Within r²SCAN, Mn replacing Ni in Ti₂NiB₂ [P4/mbm, no. 127] (1 in 8) is found to have a density of states within about 0.4 eV of the Fermi level of 0.576 states/eV per atom. BaFeTeO₆ (112̄0) [P312, no. 149] (7.6 Å film) was studied in HISS (remark: doubtful), where its electron affinity equals 6.92 eV. A neutral V-on-Zr antisite (site 1 of 2) in Zr2Ti2VN5 [I4mm] (50-atom cell, from the pure elements) was studied in r2SCAN+D3(BJ)-ATM, where its defect formation energy equals -0.05 eV. Within HISS, a free-standing 2D crystal of Pb₂CdO₂I₂ [C2/m, no. 12] (1 layer) is found to have an electron affinity of 2.74 eV. U₂Co₂In (100) [P4/mbm, no. 127] (3.7 Å film) was studied in r²SCAN, where its work function equals 3.29 eV. Zn substituting for Ag in HfZrAg [P4/nmm] (1 in 8) was studied in r2SCAN+SOC, where its density of states within about 0.4 eV of the Fermi level equals 0.878 states/eV per atom. Within GGA-PBEsol, Pd replacing Ni (site 2 of 4) in RhCo₅Ni₄ [P1, no. 1] (1 in 12) is found to have a density of states within about 0.4 eV of the Fermi level of 1.215 states/eV per atom, a spin polarisation near the Fermi level of -51.32 %, a net spin moment of the cell of 34.76 μB and a largest spin moment on one atom of 1.765 μB. Within rVV10, a free-standing 2D crystal of C₂N₂H₅Cl [Cmc2₁, no. 36] (1 layer) (remark: doubtful) is found to have an ionization energy of 7.32 eV. Ir5Rh [Amm2] was studied in BLYP, where its density of states within about 0.2 eV of the Fermi level equals 1.224 states/eV per atom. The (11-20) surface of SrGeTeO6 [P312] (10.2 Å film) was studied in HSE, where its calculated smallest direct gap equals 3.658 eV. Within HSE, Co replacing Ru in Mo₃Ru [Pm3̄n, no. 223] (25% Co) is found to have a density of states within about 0.4 eV of the Fermi level of 0.741 states/eV per atom, a spin polarisation near the Fermi level of 2.91 %, a net spin moment of the cell of 4.303 μB and a largest spin moment on one atom of 2.269 μB. Sn substituting for P in RbAlPH [P63mc] (1 in 18) was studied in r2SCAN+rVV10 (remark: doubtful), where its calculated widest gap near the Fermi level equals 0.912 eV.